Computed values

Cu₃VSe₂S₂ (space group Cmm2); r²SCAN with spin–orbit coupling (remark: The undoped crystal's own electrons and holes change the coefficient by 10 μV/K or more up to 10¹⁸ per cm³ at 900 K, and the second set's often at heavier doping and lower temperature too. Those values hang on the gap, and on giving electrons and holes the same relaxation time. r2SCAN usually makes a gap too narrow. HSE06 gives these bands a gap of 1.77 eV); undoped Seebeck coefficient at 600 K in the density-of-states scattering model 817 uV/K; undoped Seebeck coefficient at 900 K in the density-of-states scattering model 572 uV/K
SrPdCr₂O₈ (space group P-3); r²SCAN and HSE06; strongest infrared line wavenumber 868 cm^-1; intensity of the strongest IR band 6209 km/mol; total IR intensity 8658 km/mol; frequency of the highest polar LO mode 1002 cm^-1
Na₂Te (space group Fm-3m); r²SCAN+rVV10; lattice vibrational free energy at 50 K 22 meV per atom; lattice vibrational free energy at 100 K 16 meV per atom; lattice vibrational free energy at 200 K -9 meV per atom; lattice vibrational free energy at 298 K -45 meV per atom; lattice vibrational free energy at 600 K -202 meV per atom; lattice vibrational free energy at 1000 K -469 meV per atom
Cu₃NbTe₃Se (space group R3m); r²SCAN+rVV10 and r²SCAN; maximum longitudinal piezoelectric coefficient e33* 0.18 C m⁻²; effective d33 along the optimum direction 3.3 pC/N; max. shear d coefficient 4.6 pC/N; unsigned hydrostatic piezo coefficient dh 1.6 pC/N; maximum longitudinal g coefficient 41.8 mV m/N; maximum k_t² 0.6 %
Ru₂O₅ (space group C2/m), temperature: 600 K; r2SCAN meta-GGA; intragrain lattice thermal conductivity along a for a grain size of 100 nm 6.6 W/m·K; b-axis κph within one 100 nm crystallite 11 W/m·K; c-axis lattice thermal conductivity of a single 100 nm grain 10 W/m·K
2H-GaS; r²SCAN+rVV10 and r²SCAN; Fröhlich polaron constant α of conduction electrons 0.645; polaronic binding energy of a conduction electron 28 meV; polaronic electron mass 0.65 m_0; hole Fröhlich coupling constant 0.753; hole-polaron binding energy Eb 33 meV; polaron-renormalised hole mass 0.64 m_0
Sc₂Te₃ (space group P-31c); r²SCAN+rVV10 (remark: without LO-TO splitting); highest phonon wavenumber at q = 0 (without LO–TO splitting) 281 cm^-1
Ca₂MoN₃ (space group P-1); r2SCAN meta-GGA; rms vibrational amplitude of N in the a direction at 298 K 0.105 angstrom; r.m.s. amplitude of vibration of nitrogen parallel to the b axis at 298 K 0.094 angstrom; root-mean-square displacement of nitrogen along the c axis at 298 K 0.102 angstrom